First-principles data

When GdNi [Cmcm] (-3.6% uniaxial strain along [001], other dimensions held) is calculated with PBE, the mean distance to the nearest neighbour is 2.700 Å, the shortest distance from Gd to its first shell of neighbours is 2.857 Å and the longest distance from Gd to its first shell of neighbours is 2.980 Å. We ran PBE on a 2D form of PbO and found that its mean distance to the nearest neighbour is 2.349 Å, its height between the outermost atoms is 2.387 Å, its lattice constant a is 4.045 Å and its mean distance from the Pb site to its 4 nearest neighbours is 2.349 Å.